We ran r²SCAN on the (110) surface plane of tetragonal Pt5Rh in P4/mmm (d_slab = 3.9 Å) (remark: doubtful) and found that its density of electronic states g(E) within roughly 0.2 eV on either side of the Fermi level is 1.540 states/eV per atom.
We ran PET-OMat-S (machine-learned potential) on Ni3Cu2Al in P-3m1 and found that its lowest ω_opt(Γ) (< 0 if imaginary) is 108.4 cm^-1.
When a V_Ga^{0} center in tetragonal GaAu2BaSi in P4/nmm (supercell size: 30 atoms) is calculated with HSE, the density of electronic states g(E) within roughly 0.4 eV on either side of the Fermi level is 0.448 states/eV per atom.
When S substituting for Br in Zr2BrCl5 in Amm2 (1 in 4) is calculated with rev-vdW-DF2, the density of electronic states g(E) within roughly 0.4 eV on either side of the Fermi level is 0.307 states/eV per atom.
When a Rb_i^{0} center in monoclinic AgNaRbSb in P21/m (32-atom supercell, elemental reference states) is calculated with revTPSS (remark: doubtful: it includes the strain energy of another functional's geometry), the formation energy E_f is 1.29 eV.
We ran GGA-PBEsol on an I_Te center in orthorhombic Pd7MgTe2 in Fmmm (1 out of 6) and found that its ΔE_sub is 0.95 eV.
When a V_Zn^{0} center (site 1 of 2) in rhombohedral ordered Ba0.5Sr0.5Zn in R3m (supercell size: 28 atoms) is calculated with GGA-PBEsol, the density of electronic states g(E) within roughly 0.4 eV on either side of the Fermi level is 0.979 states/eV per atom.
When tetragonal In5AgMg4 in P4/mmm is calculated with DFT-LDA, the density of electronic states g(E) within roughly 0.2 eV on either side of the Fermi level is 0.340 states/eV per atom.
We ran MS2 on HfTi2Ir2PdZnIn2 in Amm2 (remark: doubtful: it includes the strain energy of another functional's geometry) and found that its mixing enthalpy with respect to Amm2 Ti3Ir2PdZnIn2 and Amm2 Hf3Ir2PdZnIn2 is 10.67 meV atom⁻¹.
We ran HISS on a Ta_In center (7-fold site) in cubic In7Pd3 in Im-3m (1 out of 28) and found that its density of electronic states g(E) within roughly 0.4 eV on either side of the Fermi level is 0.224 states/eV per atom.
We ran HSE on B5P2AsBiSb in P1 and found that its hole conductivity effective mass (directional harmonic mean) is 0.345 mₑ, its G_VRH is 123.7 GPa, its Young's modulus (Voigt–Reuss–Hill average) is 284.2 GPa, its mixing enthalpy with respect to P1 B5P2AsSb2 and P1 B5P2AsBi2 is 0.139 meV atom⁻¹, its VRH Poisson's ratio is 0.148 and its longitudinal wave speed cL in a polycrystal is 7.092 km/s.
When hexagonal Bi3Ca5 in P63/mcm is calculated with r2SCAN+SOC, the density of electronic states g(E) within roughly 0.4 eV on either side of the Fermi level is 0.279 states/eV per atom.
When an In_Sn center in hexagonal SnFe3Ta2 in P63/mmc (1 out of 6) is calculated with r²SCAN, the unit cell dimension a is 4.961 angstrom, the length of lattice vector c is 8.348 angstrom, the mean dopant-site bond length (CN = 6) is 2.577 angstrom and the per-atom volume change ΔV/V0 is -0.182 %.
We ran HSE on the (110) surface plane of tetragonal Zn2Ni3W in P4/mmm (d_slab = 7.5 Å) (remark: doubtful: it includes the strain energy of another functional's geometry) and found that its surface energy is 2.18 J m-2.
When a (100) film of Ti5Sn (about 8 Å thick, with Hf for the outermost Ti) is calculated with BEEF-vdW, the density of electronic states g(E) within roughly 0.2 eV on either side of the Fermi level is 1.109 states/eV per atom.
We ran r²SCAN on the (100) surface of RbMgMnCl6 in C2 (6.5 Å film) and found that its maximum atom-resolved spin moment is 3.670 μ_B.
When a Li_i^{0} center in trigonal Al4GaIn3N8 in P3m1 (supercell size: 48 atoms) is calculated with r²SCAN (remark: doubtful), the total spin moment ms of the cell is 0.125 μ_B and the maximum atom-resolved spin moment is 0.009 μ_B.
We ran GGA-PBEsol on the (11-20) surface plane of trigonal HgCd2SSe2 in P3m1 (d_slab = 4.3 Å) and found that its surface energy is 0.26 J m-2.
When an O_i^{0} center in triclinic NiNaAsO4 in P-1 (supercell size: 42 atoms) is calculated with rMS-RPBEl, the theoretical largest Eg near the Fermi energy is 1.751 eV and the theoretical E_LUMO − E_HOMO is 1.751 eV.
We ran r²SCAN on the (100) surface plane of tetragonal Pt2MnZr in I-4m2 (d_slab = 7.8 Å) (remark: doubtful: it includes the strain energy of another functional's geometry) and found that its surface energy is 2.21 J m-2.
We ran r²SCAN on W3Sn in Pm-3n and found that its V/N is 16.8 Å³/atom.
When a Pt_Ni center (site 1 of 3) in monoclinic Bi2Ni3Se2 in C2/m (1 out of 12) is calculated with r²SCAN, the unit cell dimension a is 11.30 angstrom, the unit-cell edge length b is 8.269 angstrom, the length of lattice vector c is 8.097 angstrom, the mean dopant-site bond length (CN = 2) is 2.441 angstrom and the per-atom volume change ΔV/V0 is 1.508 %.
When a V_Au^{0} center in tetragonal Au2RuY3 in P4/mmm (supercell size: 24 atoms) is calculated with GGA-PBEsol, the density of electronic states g(E) within roughly 0.4 eV on either side of the Fermi level is 0.643 states/eV per atom.
We ran HISS on a Sr_Ti center in rutile (TiO2) (1 out of 16) (remark: doubtful) and found that its theoretical largest Eg near the Fermi energy is 2.232 eV and its total spin moment ms of the cell is 2 μ_B. When undoped TiO2 (rutile, P42/mnm) is measured, the band gap is 3.05 eV (crystalline).